Within r2SCAN+rVV10, Sm6BiO12 (R-3) is found to have a cell volume per atom of 14.8 A^3/atom.
the Pd5Ge (110) surface (C2/m) was studied in r2SCAN+rVV10, where its surface energy equals 1.75 J/m².